{"formula": "Ga4Ir2LaY", "sg": "Amm2", "xc": "DFT (r2SCAN)", "remark": "elastically unstable", "elastic constant (C44) [GPa]": -3.9, "elastic constant (C55) [GPa]": 39.3, "elastic constant (C66) [GPa]": 73.3}
{"formula": "In3Li4O24ScSi8", "sg": "P2", "xc": "DFT (r2SCAN)", "field gradient Vzz (Sc) [×10²¹ V/m²]": 1.38, "field gradient's asymmetry (Sc)": 0.92, "quadrupole coupling size (Sc) [MHz]": 7.36, "highest NQR line (Sc) [MHz]": 1.43}
{"formula": "CeMo2O8", "sg": "P-3m1", "xc": "r2SCAN+rVV10", "volume [Å³/atom]": 15.0}
{"formula": "Ba3SrIr2O9", "sg": "P-3m1", "xc": "DFT (r2SCAN)", "Curie Weiss temperature [K]": 553}
{"formula": "BaGePtZn2", "sg": "I4mm", "xc": "DFT (r2SCAN)", "plasma frequency [eV]": 4.39, "rms Fermi velocity [×10⁵ m/s]": 6.45, "resistivity times mean free path [×10⁻¹⁶ Ω m²]": 18.6, "lowest plasma frequency [eV]": 4.04, "highest plasma frequency [eV]": 5.03, "resistivity times mean free path along best axis [×10⁻¹⁶ Ω m²]": 18.6}
{"formula": "C14H12O6S3", "sg": "C2/c", "xc": "r2SCAN+rVV10", "mean Bader basin volume (C) [Å³]": 8.9, "mean Bader basin volume (H) [Å³]": 6.6, "mean Bader basin volume (O) [Å³]": 16.9, "mean Bader basin volume (S) [Å³]": 17.7}
{"formula": "Ca3Na2PaSe6", "sg": "C2/m", "xc": "r2SCAN+rVV10", "sizes of spin moments (with spin-orbit coupling, Pa) [μB]": 0.90, "net spin moment (with spin-orbit coupling) [μB per formula unit]": 0.94}
{"formula": "As4Hf2Pd4Ti", "sg": "Pm", "xc": "DFT (r2SCAN)", "bulk modulus [GPa]": 138}